Computed values

[HSE06@PBE] Ge6SeTe5 (Cm), +2% biaxial strain in the (001) plane: calculated direct gap Eg,dir = 1.050 eV